First-principles data

r²SCAN+rVV10 predicts that the band of the Hf-O stretch of O bonded to C and Hf (mixed with the O-C stretch of CH3 bonded to O; 2 modes per cell) at the reacting site before the step O-Hf(OMe)3* → O-HfH(OMe)2* + H2C=O (earlier: Hf(OMe)4 monomer binds at O-H and loses OMe as MeOH) on Q³ α-cristobalite SiO$_{2}$(101) surface (4.9 SiOH nm⁻²) (1.6 nm² surface cell) (remark: such values missed their lab check in r2SCAN+rVV10; less sure, as it couples to atoms that were held) has an intensity-weighted average harmonic wavenumber of 489 1/cm and a harmonic wavenumber ν̃ of the deuterated analogue (D instead of H) of 467 1/cm.